DFT results

| compound | functional | result |
|---|---|---|
| film of SrZrO3(010) (Pnma) on ZnGa2Te4(100) (I-4) | r2SCAN+rVV10 with HSE06 band edges | VBO (SrZrO3 relative to ZnGa2Te4) -0.92 eV; CBO (SrZrO3 relative to ZnGa2Te4) 2.85 eV |
| I-42d CuInTe2(001) on P4/nmm SnO(001) | r2SCAN+rVV10 with HSE06 band edges | VBO (CuInTe2 relative to SnO) 0.16 eV; CBO (CuInTe2 relative to SnO) 0.75 eV |
| film of BP(110) (F-43m) on YPtSb(110) (F-43m) | r2SCAN+rVV10 with HSE06 band edges | VBO (BP relative to YPtSb) -1.20 eV; CBO (BP relative to YPtSb) 0.10 eV |
| film of ScPdSb(110) (F-43m) on La2TiO5(001) (Pnma) | r2SCAN+rVV10 with HSE06 band edges | VBO (ScPdSb relative to La2TiO5) 4.17 eV; CBO (ScPdSb relative to La2TiO5) -0.52 eV |